When the reaction Ru(CH3C(O)CHC(CH2)O)(acac)2* → Ru(acac)2* + CH3C(O)CHC(CH2)O* on Ru(0001) (acac: acetylacetonate) is calculated with rev-vdW-DF2 (remark: this method missed its lab check; close to its periodic image, so may depend on the cell's size; the barrier may be too low, as DFT didn't follow the whole path), the forward barrier E_a,fwd, referenced to the adsorbed reactant is 0.59 eV.
We ran RPBE//rev-vdW-DF2 on *CH₂OH → *HCHO + *H on NbSi₂(101̄2) (Si-terminated) and found that its forward barrier E_a,fwd, referenced to the adsorbed reactant is 0.87 eV.
We ran rev-vdW-DF2 on the reaction SiH2I* → SiH2* + I* on Si-terminated C54-TiSi2(111) (remark: this method missed its lab check) and found that its forward barrier E_a,fwd, referenced to the adsorbed reactant is 0.07 eV.
When CH₂N* → CH₂* + N* on Co(0001) is calculated with optB88-vdW//rev-vdW-DF2 (remark: the same calculation in rev-vdW-DF2 missed its lab check), the forward barrier E_a,fwd, referenced to the adsorbed reactant is 1.41 eV.
When the SiH₃SiHSiH₃_ads → SiH₃SiH_ads + SiH₃_ads step on the Ru/Si-terminated surface of CsCl-type RuSi(110) is calculated with r2SCAN+rVV10//rev-vdW-DF2 (remark: the same calculation in rev-vdW-DF2 missed its lab check; a bond is so stretched that an adsorbate may be little more than its pieces; the surface itself rearranges; only an estimate, as no saddle converged), the forward barrier E_a,fwd, referenced to the adsorbed reactant is 0.70 eV.
We ran r2SCAN+rVV10//rev-vdW-DF2 on the reaction Cu(dmap)2* → Cu(CH3N(CH3)CH2C(CH3)O)(dmap)* + H* on Al-terminated θ-CuAl2(001) precovered with 21.9 Cu per nm² (1.83 nm² cell, dmap: 1-dimethylamino-2-propoxide) (remark: the same calculation in rev-vdW-DF2 missed its lab check on clean surfaces' barriers; the surface itself rearranges; a bond is so stretched that an adsorbate may be little more than its pieces; the layer has a lower arrangement that the search missed; the barrier may be far too high, as the path may not begin at the reactant's lowest pose; the layer rearranges into a lower form than its reference; the layer is metastable) and found that its forward barrier E_a,fwd, referenced to the adsorbed reactant is 1.37 eV.
When the elementary step Si₃H₈* + * → SiH₃SiH₂* + SiH₃* on Si-terminated Mo₃Si(110) is calculated with RPBE//rev-vdW-DF2 (remark: an earlier saddle may be higher; it probably has a faster way to split), the forward barrier E_a,fwd, referenced to the adsorbed reactant is 0.39 eV and the energy of the activated complex relative to the reactant in the gas phase is -0.56 eV.
We ran RPBE//rev-vdW-DF2 on the reaction star-C4* → CCC* + C* on Si-terminated TaSi2(10-12) (star-C4: three bare carbon atoms around a fourth) (remark: the surface itself rearranges) and found that its forward barrier E_a,fwd, referenced to the adsorbed reactant is 0.90 eV.